Simulation summary

PBEsol on HSE06 geometries predicts that interstitial O paired with a Ti-for-Hf substitution in o-hafnium(IV) oxide (Pca2₁) (charge -1, spin 1/2, about C1 symmetry, nucleus: Hf with 8 O at 2.05 to 2.39 Å, 4.37 Å from the atom with the most spin) (remark: this charge is never the stable one; the electron may be partly the host's own; the isotropic part lacks core polarization) has an A_iso(¹⁷⁷Hf) of 0.29 MHz and a ¹⁷⁷Hf anisotropic hyperfine parameter b (A∥ = a + 2b) of 2.55 MHz.